First-principles data

Ta segregated to the coincidence interface between Ru(0001) and N-terminated TaN(0001) in the WC structure, one impurity atom per 1.01 nm², near-coincidence match of 16:13 surface cells, in-plane rotation 13.9°, misfit accommodated by straining TaN 2.2% and 2.2%
functional: PBEsol
remark: not checked against measurements; an idealized interface, with no sites tried inside the TaN
solute segregation energy to the lowest-energy site from a substitutional site in bulk Ru (negative if bound): -1.84 eV

Zr at the Σ7 (0001) twist grain boundary in hcp Ru, solute on the Ru site 3.2 Å away from the interface plane, boundary area of 1.33 nm² per solute atom
functional: r2SCAN
remark: this method missed its lab check
energy change on moving the solute from a substitutional site in bulk Ru to the segregation site: 0.08 eV